Calculated properties

Calculations on Ca8MgZn5 in Amm2 with GAM (remark: doubtful: it includes the strain energy of another functional's geometry) yield an energy of mixing ΔE_mix (reference states: Ca4Mg3 and Ca4Zn3, both in space group I4/mmm) of -0.895 meV/atom.